Calculated properties

Compound & Space group & Case & Theory & Remark & Result & measured \\
\hline
trigonal InAuNiSn & P3m1 & (11-20) plane strained biaxially by +0.75% & r2SCAN+rVV10 & doubtful & elastic strain energy 0.828 meV/atom & - \\
TiGe & Cmcm & - & TM & - & volume per atom 15.7 Å³ per atom & - \\
trigonal Nb5WC3 & P3m1 & - & PBEsol & - & Voigt–Reuss–Hill shear modulus 116.6 GPa; Hill-averaged Young's modulus 302.6 GPa; elastic constant C11 456.6 GPa; elastic constant C12 150.7 GPa; elastic constant C13 141.2 GPa; elastic constant C33 462.2 GPa & - \\
rhombohedral MgSc2N & R-3m & - & HSE12s & without LO-TO splitting & highest phonon wavenumber at q = 0 (without LO–TO splitting) 458 1/cm & - \\
monoclinic LaAuSO2 & P21 & - & r2SCAN & - & static dielectric constant 12.4 & - \\
rhombohedral Sc2TiN2 & R-3m & - & PBEsol & - & electrical resistivity at 300 K 24.0 μΩ-cm & - \\
rock-salt TiC & Fm-3m & +1.5% uniaxial strain along [110], other dimensions held & PBEsol & without LO-TO splitting & highest phonon wavenumber at q = 0 (without LO–TO splitting) 539 1/cm & - \\
cubic SnC2N4 & Pn-3m & - & HSE06 & - & calculated minimum direct energy gap 5.128 eV & - \\
tetragonal Cd2PbS2Te & I-4m2 & cell parameters taken from Cd2HgS2Te & HSE06 & - & calculated minimum direct energy gap 1.629 eV & - \\
Hf3Se4Te2 & P3m1 & - & r2SCAN+D3(BJ) & - & formation energy per atom -1.35 eV atom⁻¹ & - \\
A15 Ta3Au & Pm-3n & -0.5% biaxial strain in the (001) plane & r2SCAN & - & calculated energy band gap 0.00 eV & unstrained Ta3Au (A15, Pm-3n): band gap = 0 eV (a metal, no gap) \\
tetragonal TaTi2C3 & P4/nmm & - & PBEsol & - & electrical resistivity at 300 K 22.2 μΩ-cm & - \\